{"formula": "HgZn2AsI3", "sg": "Pm", "case": "+2.4% biaxial strain in the (010) plane, other dimensions held", "xc": "sX-LDA", "calculated band gap [eV]": 1.34}